{"formula": "SrPdAg4", "sg": "F-43m", "xc": "r2SCAN", "lattice parameter a [Å]": 7.844}